compound, symmetry, system, functional, remark, result
zircon-type hafnium orthosilicate, -, vacancy-Ti pair (V(O)–Ti(Hf)), r²SCAN, some electrons of Ti_Hf–v_O(-3) may be the host's own, transition level ε(3-/2-) measured from the VBM 5.93 eV
2H-tungsten disulphide, -, P incorporated on the S sublattice (P(S)), r2SCAN+rVV10 with HSE06 band edges, -, transition level ε(-/0) measured from the VBM 0.09 eV; transition level ε(-/0) measured down from the CBM 1.48 eV
AgGaGeS4 (AGGS), "I-4, no. 82", Ga on the Ge site (Ga(Ge)), HSE06, further charges may be stable, transition level ε(0/+) measured from the VBM 0.07 eV; transition level ε(0/+) measured down from the CBM 3.00 eV; transition level ε(-/0) measured from the VBM 0.43 eV; transition level ε(-/0) measured down from the CBM 2.65 eV
Cu2CdSnSe2S2, C2, Al on Sn's site, r2SCAN with HSE06 band edges, -, transition level ε(-/0) measured from the VBM 0.04 eV; transition level ε(-/0) measured down from the CBM 0.81 eV
Sc2Te3 (scandium(III) telluride), "Fddd, no. 70", "N incorporated on the Te sublattice (N(Te)), site 16e at 0.38 0.12 0.12", HSE06, -, transition level ε(-/0) measured from the VBM 0.00 eV; transition level ε(-/0) measured down from the CBM 0.61 eV
Ga3Cu3Te4Se2, "C2, no. 5", "F incorporated on the Se sublattice (F(Se)), site 2a at 0 0.25 0", HSE06, -, transition level ε(-/+) measured from the VBM 0.77 eV; transition level ε(-/+) measured down from the CBM 0.54 eV
ordered AlSb0.5As0.5, "P-4m2, no. 115", C incorporated on the Sb sublattice (C(Sb)), r2SCAN+rVV10 with HSE06 band edges, -, transition level ε(-/0) measured from the VBM 0.05 eV; transition level ε(-/0) measured down from the CBM 1.28 eV
wurtzite-stannite SnHgAg2Se4, -, Hg monovacancy (V(Hg)), r2SCAN+rVV10 with HSE06 band edges, -, transition level ε(-/0) measured from the VBM 0.17 eV; transition level ε(-/0) measured down from the CBM 0.26 eV; transition level ε(2-/-) measured from the VBM 0.21 eV; transition level ε(2-/-) measured down from the CBM 0.22 eV
BaYCuTe2Se, Cmcm, La on Ba's site, DD-RSH-CAM, -, transition level ε(0/+) measured from the VBM 1.47 eV; transition level ε(0/+) measured down from the CBM 0.03 eV
SiAs4Se8, "F-43m, no. 216", "N incorporated on the Se sublattice (N(Se)), site 16e at 0.12 0.12 0.12", r2SCAN+rVV10 with HSE06 band edges, -, transition level ε(-/0) measured from the VBM 0.01 eV; transition level ε(-/0) measured down from the CBM 1.02 eV
ZnS (zinc sulphide), "P3m1, no. 156", "S on the Zn site (S(Zn)), site 1b at 1/3 2/3 0.13", DD-RSH-CAM, -, transition level ε(+/2+) measured from the VBM 0.44 eV; transition level ε(+/2+) measured down from the CBM 3.66 eV; transition level ε(0/+) measured from the VBM 1.12 eV; transition level ε(0/+) measured down from the CBM 2.97 eV; transition level ε(-/0) measured from the VBM 2.47 eV; transition level ε(-/0) measured down from the CBM 1.63 eV
Hf2ON2, "P1, no. 1", "N monovacancy (V(N)), site 1a at 0.74 0.49 0.95", DD-RSH-CAM, -, transition level ε(-/0) measured from the VBM 3.51 eV; transition level ε(-/0) measured down from the CBM 0.03 eV
Rb2In2Te6O16, "P-1, no. 2", H interstitial defect (H(i)), r2SCAN with HSE06 band edges, -, transition level ε(0/+) measured from the VBM 2.84 eV; transition level ε(0/+) measured down from the CBM 1.47 eV
ordered Ga0.2Al0.8Sb, "Imm2, no. 44", Ga monovacancy (V(Ga)), r2SCAN+rVV10 with HSE06 band edges, further charges may be stable, transition level ε(-/+) measured from the VBM 0.20 eV; transition level ε(-/+) measured down from the CBM 1.40 eV; transition level ε(2-/-) measured from the VBM 0.75 eV; transition level ε(2-/-) measured down from the CBM 0.85 eV; transition level ε(3-/2-) measured from the VBM 0.86 eV; transition level ε(3-/2-) measured down from the CBM 0.74 eV
perovskite lanthanum lutetium oxide, -, "O monovacancy (V(O)), site 4c at 0.45 0.25 0.62", DD-RSH-CAM, further charges may be stable, transition level ε(+/2+) measured from the VBM 3.81 eV; transition level ε(+/2+) measured down from the CBM 3.78 eV; transition level ε(0/+) measured from the VBM 4.92 eV; transition level ε(0/+) measured down from the CBM 2.67 eV; transition level ε(2-/0) measured from the VBM 6.48 eV; transition level ε(2-/0) measured down from the CBM 1.11 eV
Ga4CdAs4S, "R3m, no. 160", "S on the As site (S(As)), site 3a at 0 0 0.05", r2SCAN with HSE06 band edges, -, transition level ε(0/+) measured from the VBM 1.23 eV; transition level ε(0/+) measured down from the CBM 0.01 eV
alpha-aluminum oxide, "R-3c, no. 167", Mo incorporated on the Al sublattice (Mo(Al)), HSE06, -, transition level ε(2+/3+) measured from the VBM 1.43 eV; transition level ε(2+/3+) measured down from the CBM 6.66 eV; transition level ε(+/2+) measured from the VBM 2.25 eV; transition level ε(+/2+) measured down from the CBM 5.84 eV; transition level ε(0/+) measured from the VBM 3.43 eV; transition level ε(0/+) measured down from the CBM 4.66 eV
spinel Sc2ZnS4, -, S self-interstitial (S(i)), r2SCAN with HSE06 band edges, -, transition level ε(+/2+) measured from the VBM 0.24 eV; transition level ε(+/2+) measured down from the CBM 1.33 eV; transition level ε(0/+) measured from the VBM 0.44 eV; transition level ε(0/+) measured down from the CBM 1.13 eV
Cu3GaAl2Se6, C2, Si on Ga's site, HSE06, further charges may be stable, transition level ε(-/+) measured from the VBM 1.72 eV; transition level ε(-/+) measured down from the CBM 0.19 eV
BeHgS2, "I-42d, no. 122", H interstitial defect (H(i)), DD-RSH-CAM, further charges may be stable, transition level ε(-/+) measured from the VBM 2.61 eV; transition level ε(-/+) measured down from the CBM 0.24 eV
wurtzite GaN, P63mc, Fe on Ga's site next to Sc on Ga's site, r²SCAN, -, transition level ε(0/+) measured from the VBM 0.00 eV; transition level ε(-/0) measured from the VBM 2.44 eV
low-temperature WLa2O6, -, "La on the W site (La(W)), site 4a at 0.04 0.38 0.13", r2SCAN with HSE06 band edges, further charges may be stable, transition level ε(3-/-) measured from the VBM 1.79 eV; transition level ε(3-/-) measured down from the CBM 2.95 eV
hexagonal tungsten disilicide, -, H interstitial defect (H(i)), HSE06, -, transition level ε(0/+) measured from the VBM 0.44 eV; transition level ε(0/+) measured down from the CBM 0.00 eV
ordered CdTe0.25Se0.5S0.25, "I-42m, no. 121", H interstitial defect (H(i)), HSE06, -, transition level ε(0/+) measured from the VBM 1.54 eV; transition level ε(0/+) measured down from the CBM 0.02 eV
ordered Mg0.25Zn0.75S, "P-43m, no. 215", Zn self-interstitial (Zn(i)), r2SCAN with HSE06 band edges, further charges may be stable, transition level ε(0/2+) measured from the VBM 2.69 eV; transition level ε(0/2+) measured down from the CBM 0.88 eV; transition level ε(-/0) measured from the VBM 3.52 eV; transition level ε(-/0) measured down from the CBM 0.05 eV
InAsSe3, "Cmc2_1, no. 36", "F incorporated on the Se sublattice (F(Se)), site 4a at 0 0.42 0.32", HSE06, further charges may be stable, transition level ε(0/+) measured from the VBM 1.22 eV; transition level ε(0/+) measured down from the CBM 0.00 eV
Sn3Ba4O10, "I4/mmm, no. 139", "Sn on the Ba site (Sn(Ba)), site 4e at 0 0 0.3", HSE06, further charges may be stable, transition level ε(0/2+) measured from the VBM 2.04 eV; transition level ε(0/2+) measured down from the CBM 1.09 eV
LiInSe2, Pna21, interstitial Se, r2SCAN+rVV10 with HSE06 band edges, -, transition level ε(+/2+) measured from the VBM 0.29 eV; transition level ε(+/2+) measured down from the CBM 2.37 eV; transition level ε(0/+) measured from the VBM 0.56 eV; transition level ε(0/+) measured down from the CBM 2.10 eV; transition level ε(2-/0) measured from the VBM 2.41 eV; transition level ε(2-/0) measured down from the CBM 0.25 eV
CuAu-ordered Ga2AsP, P-4m2, Ce on Ga's site, r2SCAN with HSE06 band edges, -, transition level ε(0/+) measured from the VBM 0.31 eV; transition level ε(0/+) measured down from the CBM 1.59 eV
Ba2Si5N8, "Pmn2_1, no. 31", H interstitial defect (H(i)), DD-RSH-CAM, -, transition level ε(-/+) measured from the VBM 3.16 eV; transition level ε(-/+) measured down from the CBM 1.75 eV
GaZn2O2N, "Cmc2_1, no. 36", O monovacancy (V(O)), DD-RSH-CAM, further charges may be stable, transition level ε(0/2+) measured from the VBM 2.16 eV; transition level ε(0/2+) measured down from the CBM 1.37 eV
WZnN2, "P6_3/mmc, no. 194", Li incorporated on the Zn sublattice (Li(Zn)), r2SCAN with HSE06 band edges, "Its formation energy is below zero at every Fermi level, so either the crystal takes up this defect in bulk, or a competing phase that would limit it isn't listed", transition level ε(-/0) measured from the VBM 0.01 eV; transition level ε(-/0) measured down from the CBM 0.95 eV